First-principles data

crystal; symmetry; functional; dh [pC/N]; minimum principal piezoelectric strain coefficient for a field along the polar axis [pC/N]; largest shear piezoelectric strain constant [pC/N]; highest piezoelectric coupling k² for thickness-shear vibration [%]
Na4LiAgAl2F12; R3, rhombohedral; r2SCAN; 15.8; -5.0; 23.5; 12.1